First-principles data

Q: What does r2SCAN+rVV10 give for triclinic C<sub>10</sub>H<sub>14</sub>N<sub>2</sub>O<sub>4</sub> (P-1, No. 2)?
A: The mean Bader charge (C) is 0.47 e, the mean Bader charge (H) is 0.20 e, the mean Bader charge (O) is -1.21 e and the mean Bader charge (N) is -1.29 e.